Computed values

With GGA-PBEsol, we obtain for Cd knocked out of GaP an energy of the Frenkel pair of 4.44 eV.

With GGA-PBEsol, we obtain for Sn displaced from its lattice site in GaAs at +1.4% strain an energy of the Frenkel pair of 5.09 eV and a pair's relaxation volume of 1.49 Å³.

Calculations on Tl displaced from its lattice site in GaAs at −0.2% strain with GGA-PBEsol yield an energy of the Frenkel pair of 4.82 eV and a pair's relaxation volume of -3.95 Å³.

With GGA-PBEsol, we obtain for Hg knocked out of GaP at −1.72% strain an energy of the Frenkel pair of 4.86 eV and a pair's relaxation volume of -6.48 Å³.

With GGA-PBEsol, we obtain for Zn displaced from its lattice site in GaP at −2% strain an energy of the Frenkel pair of 4.06 eV.

With GGA-PBEsol, we obtain for Al knocked out of Si an energy of the Frenkel pair of 4.77 eV and a pair's relaxation volume of -21.7 Å³.

With GGA-PBEsol, we obtain for Cd displaced from its lattice site in GaAs at −2.5% strain an energy of the Frenkel pair of 3.21 eV.